[EAM (force field)] monoclinic Ta5Ag (C2/m) (remark: doubtful: it relaxed to a cell whose proportions differ from the given one's by over 8%; without LO-TO splitting): highest zone-center phonon = 173 cm⁻¹
[r²SCAN] rhombohedral AuScO2 (R-3m): hole mass (harmonic mean over directions) = 0.405 m_e